At the ωB97M-V//ωB97X-D3(BJ) level, the gas-phase dissociation COBr2⁻ → COBr + Br⁻ (remark: not checked against measurements) shows a dissociation energy at 0 K of 0.93 eV.
At the ωB97M-V without VV10//ωB97X-D3(BJ) level, gaseous LiH (name: lithium hydride) shows a dipole moment of 5.76 D.